Simulation summary

At the HSE03 level, ZrTiZn$_{2}$Si$_{4}$ in P4mm, tetragonal (on the lattice of ZrTiCu2Si4) shows a calculated band-gap energy of 0.00 eV. At the r2SCAN+SOC level, Hf3BN2 in Immm shows a calculated band-gap energy of 0.00 eV. At the PBEsol level, YNbSn in P4/nmm shows a calculated band-gap energy of 0.00 eV. According to AM05, Sc$_{3}$Sb in Pm$\bar{3}$n, cubic has a calculated band-gap energy of 0.00 eV. According to HSE06, ordered Ta$_{0.5}$Nb$_{1.5}$Au in Amm2, orthorhombic has a calculated band-gap energy of 0.00 eV. At the r2SCANh level, TeSe2 in R-3m (+0.5% uniaxial strain along [1-100]) (remark: doubtful) shows a calculated band-gap energy of 0.52 eV. According to HSE06, Cs$_{2}$MgI$_{3}$Cl in Immm, orthorhombic has a calculated band-gap energy of 4.13 eV. At the AM05 level, Cd$_{6}$SeS$_{3}$Te$_{2}$ in C2, monoclinic (+2.4% shear strain between [100] and [010]) shows a calculated band-gap energy of 0.50 eV. According to TASK, ZrRhP in F$\bar{4}$3m, cubic has a calculated band-gap energy of 1.76 eV. At the HISS level, Cd3S2Se in Imm2 shows a calculated band-gap energy of 2.27 eV. According to HSE06, In$_{2}$AlBN$_{4}$ in I$\bar{4}$, tetragonal (+1% uniaxial strain along [110]) has a calculated band-gap energy of 2.51 eV. At the HSE06 level, ordered Cs$_{0.4}$Rb$_{0.6}$H in C2/m, monoclinic shows a calculated band-gap energy of 3.66 eV. According to HSE06, W3Rh5 in Amm2 (at 4.5 GPa) has a calculated band-gap energy of 0.00 eV. According to TPSSh, Mg4AlNbO8 in F-43m has a calculated band-gap energy of 4.77 eV. According to r2SCAN+D3(BJ), BiTeF in P3m1 (-0.8% uniaxial strain along [11-20]) has a calculated band-gap energy of 1.35 eV. At the HSE06 level, SrHOBr in P6$_{3}$mc, hexagonal shows a calculated band-gap energy of 5.71 eV.